First-principles data

According to DFT (PBE), Ir2Pd (space group I4/mmm) (-3% uniaxial strain along [001]) has a density of states within about 0.2 eV of the Fermi energy of 1.263 states/eV per atom, an energy relative to the unstrained structure of 10.27 meV atom⁻¹ and an applied uniaxial stress (σ > 0 for tension) of -7.762 GPa.

At the DFT (PBEsol) level, SiO₂ (space group P2₁3) shows a mean electronic dielectric constant ε∞ of 2.213, a zero-frequency electronic refractive index (directional average) of 1.488 and a birefringence (ne − no) of 0.000. Experiment gives SiO2 (amorphous) an electronic permittivity of 2.15 (high-frequency dielectric constant). Experiment gives SiO2 (quartz (amethyst), P3121) a size of the birefringence of 0.009 (single crystal). Experiment gives SiO2 (quartz, P3121) a refractive index of 1.544 (optical frequencies).